Simulation summary

formula	symmetry	case	functional	result
Cs2SrF4	I4/mmm	at 1 GPa	DFT (r2SCAN)	volume 23.3 Å³ per atom
Zn3Cd3SeTe5	P3m1	pressure: 2 GPa	DFT (LDA)	theoretical band gap 0.15 eV